First-principles data

orthorhombic MoVS3Se (#25) was studied in r2SCAN+D3(BJ), where its density of states within about 0.4 eV of the Fermi level equals 0.500 states/eV per atom. A Ga dopant on a B site in hexagonal Rh6BSn4 (#194) (1 out of 4) was studied in r2SCAN+SOC, where its density of states within about 0.4 eV of the Fermi level equals 0.293 states/eV per atom. Within r2SCAN+SOC, the neutral H interstitial in tetragonal La2Ir3RhGe4 (#115) (supercell of 30 atoms) is found to have a density of states within about 0.4 eV of the Fermi level of 0.488 states/eV per atom. orthorhombic Ti2Ga (#63) was studied in LDA (VWN), where its density of states within about 0.4 eV of the Fermi level equals 1.107 states/eV per atom.